{"compound": "tetragonal Rh2Ta5", "space_group": "I4/mmm", "method": "PBEsol", "remark": "without LO-TO splitting", "top optical phonon [cm⁻¹]": 195}
{"compound": "MgRuO4", "space_group": "P2/c", "method": "r2SCAN", "energy of formation [eV per atom]": -1.57}
{"compound": "rhombohedral F6LaRh", "space_group": "R-3", "method": "HISS", "calculated band gap [eV]": 5.86}
{"compound": "hexagonal GeRu6Si2", "space_group": "P-6", "method": "BEEF-vdW", "density of states within about 0.2 eV of the Fermi level [states/eV per atom]": 0.796}
{"compound": "tetragonal Au2Ti", "space_group": "I4/mmm", "system": "-1.2% biaxial strain in the (100) plane", "method": "PBEsol", "density of states within about 0.2 eV of the Fermi level [states/eV per atom]": 0.604, "mean Fermi velocity [10⁵ m/s]": 1.955, "spin polarisation near the Fermi level [%]": 27.05, "largest spin moment on one atom [μB]": 0.210, "energy relative to the unstrained cell [meV/atom]": 1.351, "mean in-plane stress, positive in tension [GPa]": -1.254}
{"compound": "SrAl4O7", "space_group": "C2/c", "system": "-1% uniaxial strain along [010]", "method": "SevenNet-0 (machine-learned potential)", "energy relative to the unstrained cell [meV/atom]": 0.645, "uniaxial stress, positive in tension [GPa]": -1.522}
{"compound": "hexagonal HfMoN3Zr", "space_group": "P6_3mc", "method": "PET-OMat-S (machine-learned potential)", "bulk modulus [GPa]": 260}
{"compound": "tetragonal AlCr2Mn3", "space_group": "P4/mmm", "system": "+3% biaxial strain in the (001) plane, other dimensions held", "method": "HSE06", "density of states within about 0.2 eV of the Fermi level [states/eV per atom]": 0.195, "energy relative to the unstrained cell [meV/atom]": 39.21, "mean in-plane stress, positive in tension [GPa]": 17.68}